Computed values

Calculations on bis(ethylcyclopentadienyl)ruthenium adsorbed on a full inhibitor layer of acetic acid (bound by AcOH + OH* → C2H3O2* + H2O; 5.6 per nm²) on Cu2O(100) with bridging OH at an areal density of 5.6/nm², standing in for copper's native oxide (at a gas pressure of 10 Pa, in a 1.43 nm² simulation cell) with transition-state theory on rev-vdW-DF2//r²SCAN+rVV10 (remark: not checked against measurements; with estimated vibrations) yield a log10 of the equilibrium fractional coverage of the molecular (non-dissociated) precursor state at 250 °C, ignoring its reactions of -9.9.
Calculations on a wurtzite Al0.67Sc0.33N(0001) capacitor with short-circuited Pt(111) electrodes (8 cation planes thick, ordered alloy with zigzag chains of the rarer cation, fcc Pt strained to fit the film, abrupt single-domain model, with 1/3 N added for each outermost cation at its top interface, at the bottom electrode) with r²SCAN+rVV10 (remark: this method missed its lab check; includes any change in the interface's bonding) yield a change in the interfacial barrier EC − EF on ferroelectric switching (P away from minus toward the electrode) of -0.31 eV, a change in electron Schottky barrier height on polarization reversal, scaled to a thick film (P away from minus toward the electrode) of -0.31 eV and an effective screening length of the metal–ferroelectric interface of -0.013 Å.
With r²SCAN+rVV10, we obtain for the surface obtained from bare amorphous HfO2 by removing 7.5 O per nm² and filling the vacated sites with S (in-plane supercell area: 1.20 nm2) (remark: a rebuilt layer, which a real surface needn't reach; from a provisional projection; one patch of a glass that a learned potential made; the slab may be too thin) an average ICOHP per intact Hf–O backbond prior to modification, for raised surface Hf coordinated to 3 added S of -5.80 eV and a bond-averaged ICOHP after modification between a lifted surface Hf bound to 3 added S and the O neighbours to which it is still back-bonded of -6.59 eV.
With r²SCAN+rVV10, we obtain for the reaction Mo(CO)6 → Mo(CO)5* + CO on TiN(111) covered by a complete O layer continuing the N sublattice, with H on one third of the O atoms (0.93 nm² periodic slab model) (remark: this method missed its lab check on barriers; the saddle may be that of another motion) an Ea from the adsorbed state of 1.33 eV and an ETS − E(separated reactants) of 0.80 eV.
Calculations on bis(cyclopentadienyl)ruthenium adsorbed on a full inhibitor layer of ethanol (bound by EtOH → C2H5O* + ½ H2; 4.7 per nm²), less one molecule per cell, on bare Cu(111) (1.48 nm² cell, gas at 10 Pa) with transition-state theory on rev-vdW-DF2//r²SCAN+rVV10 (remark: not checked against measurements; with estimated vibrations) yield a log10 of the equilibrium fractional coverage of the molecular (non-dissociated) precursor state at 250 °C, ignoring its reactions of -8.6.
Calculations on CH3CH2CH2CH3 adsorbed on Ru(10-11) with detailed balance with unit sticking on r²SCAN+rVV10//rev-vdW-DF2 (remark: the same calculation in rev-vdW-DF2 missed its lab check on binding energies) yield a base-10 logarithm of the desorption rate constant in s⁻¹ at 200 °C of 7.7, a base-10 logarithm of the desorption rate constant in s⁻¹ at 300 °C of 9.0 and a base-10 logarithm of the desorption rate constant in s⁻¹ at 400 °C of 10.0.
Calculations on the exit-channel complex of the protolysis MoF6(g) + H2O2(g) → Mo(OOH)F5(g) + HF(g) (multiplicity = 1) with ωB97X-D3(BJ) yield a length of the Mo–F bond that is cleaved in the reaction of 3.67 Å, a Mayer bond order of the Mo–F bond broken in the reaction of 0.02, a length of the H–O bond that is cleaved in the reaction of 3.08 Å, a Mayer bond order of the H–O bond broken in the reaction of 0.00, a d(Mo–O) for the bond formed by the reaction of 1.91 Å and a Mayer bond order of the Mo–O bond formed in the reaction of 1.49.
Calculations on [Sn(HO2)2(OH)4]²⁻ dissolved in water (octahedral, singlet, ligand bound by 2 O, protonated at O ×2; ligand, in any protonation state: peroxide) with ωB97M-V/SMD//B3LYP-D4 with no outer waters yield a lowest Wiberg bond order from Sn to the ligand's O of 0.39, a highest Wiberg bond order from Sn to the ligand's O of 0.45, a minimum tin–hydroxide Wiberg bond index of 0.48 and a max Wiberg BO for Sn–hydroxo bonds of 0.55.
Calculations on an O atom (in C7H12HfNO2; bonded to H, O and Hf; donating an H bond to O) of the adsorbed product of the step O-Hf(C5H5)(NMe2)2* + H2O2 → O-Hf(C5H5)(NMe2)(OOH)* + HNMe2 (earlier: HfCp(NMe2)3 binds at O-H and loses NMe2 as HNMe2) on (101) face of alpha-cristobalite SiO2 carrying 4.9 hydroxyls per square nanometre as single silanols (coverage = 0.61/nm2) with r²SCAN+rVV10 (remark: the product may have lower forms) yield a length of the O–H bond of 1.00 Å, a d(O–O) of 1.48 Å, a length of the O–Hf bond of 2.23 Å, a H···O distance of the donated hydrogen bond of 1.62 Å and a vertical distance above the highest heavy atom of the adsorbate-free surface of 1.9 Å.
With LAK ΔSCF on r²SCAN geometries, we obtain for a Ga atom (neighbours O at 1.87, 1.95, 1.95 and 1.98 Å; H at 1.72 Å; nearest metal Zn at 2.90 Å; 1.72 Å from the defect) at interstitial H (charge -1; as H on metal; nearest metals Ga at 1.7 Å, In at 1.9 Å, Zn at 2.7 Å, In at 3.1 Å and Zn at 3.2 Å) in amorphous In-Ga-Zn oxide (In:Ga:Zn = 1:1:2) (remark: not checked against measurements; a learned potential made the glass; usually not the lowest form at this charge; without the cell's charged background, about 0.2 eV higher per unit of positive charge) a Ga 2p core-level binding energy shift relative to the Ga average in the defect-free film of 0.03 eV.
Calculations on layered hexagonal AlN alloyed with Y (16.7% of the cation sublattice), flat layers imposed (εxx = εyy = +1% referred to the wurtzite phase's (0001) plane, one SQS realization, Al40Y8N48) with PBEsol (remark: not checked against measurements) yield a cell parameter a of 3.263 Å and a c of 4.567 Å.
Calculations on the gas-phase dissociation [CuBr]2 → CuBr + CuBr with ωB97M-V//ωB97X-D3(BJ) (remark: not checked against measurements) yield a bond strength (BDE, 0 K) of 2.26 eV.